DFT results

1. Al$_6$YLa [No. 160]: r²SCAN La 5d PDOS at E$_F$ (states/eV/La atom) 0.37, La 4f PDOS at E$_F$ (states/eV/La atom) 0.085, Y 4d PDOS at E$_F$ (states/eV/Y atom) 0.47, Al 3p PDOS at E$_F$ (states/eV/Al atom) 0.22
2. GaZn$_2$La$_2$ [No. 65]: r²SCAN La 5d PDOS at E$_F$ (states/eV/La atom) 1.41, La 4f PDOS at E$_F$ (states/eV/La atom) 0.14, Zn 3d PDOS at E$_F$ (states/eV/Zn atom) 0.017, Ga 4s PDOS at E$_F$ (states/eV/Ga atom) 0.034, Ga 4p PDOS at E$_F$ (states/eV/Ga atom) 0.57
3. Ti2CTe [R3m]: r²SCAN Ti 3d PDOS at E$_F$ (states/eV/Ti atom) 0.39, C 2p PDOS at E$_F$ (states/eV/C atom) 0.038, Te 5s PDOS at E$_F$ (states/eV/Te atom) 0.008, Te 5p PDOS at E$_F$ (states/eV/Te atom) 0.045
4. Al$_5$CuIrBa [No. 44]: r²SCAN Ba 5d PDOS at E$_F$ (states/eV/Ba atom) 0.31, Ir 5d PDOS at E$_F$ (states/eV/Ir atom) 0.33, Cu 3d PDOS at E$_F$ (states/eV/Cu atom) 0.050, Al 3p PDOS at E$_F$ (states/eV/Al atom) 0.22
5. Ir$_5$Rh$_4$ [No. 71]: r²SCAN Rh 4d PDOS at E$_F$ (states/eV/Rh atom) 0.96, Ir 5d PDOS at E$_F$ (states/eV/Ir atom) 0.86
6. AlZn$_6$Ag$_2$ [No. 15]: r²SCAN Ag 4d PDOS at E$_F$ (states/eV/Ag atom) 0.031, Zn 3d PDOS at E$_F$ (states/eV/Zn atom) 0.005, Al 3p PDOS at E$_F$ (states/eV/Al atom) 0.18
7. Al$_2$Fe [No. 227]: r²SCAN Fe 3d PDOS at E$_F$ (states/eV/Fe atom) 1.37, Al 3p PDOS at E$_F$ (states/eV/Al atom) 0.17
8. AlCrHf [No. 74]: r²SCAN Hf 5d PDOS at E$_F$ (states/eV/Hf atom) 1.31, Cr 3d PDOS at E$_F$ (states/eV/Cr atom) 0.67, Al 3p PDOS at E$_F$ (states/eV/Al atom) 0.26